Calculated properties

Within GGA-PBE, PbVO3 (space group P4mm, #99) (AFM, alternating (001) planes) is found to have a largest local magnetic moment (spin contribution) of 1.077 μ_B.
Within GGA-PBE, Fe2B2Si (space group Cmcm, #63) is found to have a largest local magnetic moment (spin contribution) of 1.810 μ_B.
NdYLu2O6 (space group R32, #155) was studied in GGA-PBEsol, where its largest local magnetic moment (spin contribution) equals 2.824 μ_B.
Within PBE+U, Ca2LuVO6 (space group P2_1/c, #14) is found to have a largest local magnetic moment (spin contribution) of 0.000 μ_B.
Within PBE+U, CaMgCoF6 (space group P-31c, #163) is found to have a largest local magnetic moment (spin contribution) of 2.790 μ_B.
Within HSE, LiNbO3-type TiFeO3 is found to have a largest local magnetic moment (spin contribution) of 3.706 μ_B. In the lab, TiFeO3 (ilmenite, R-3) shows an ordered moment of 4 μB (for Fe).
Within GGA-PBE, V3Cr2Ga6 (space group Pmmn, #59) is found to have a largest local magnetic moment (spin contribution) of 1.070 μ_B.
Sr5MoV4O15 (space group C2/m, #12) was studied in r²SCAN, where its largest local magnetic moment (spin contribution) equals 1.550 μ_B.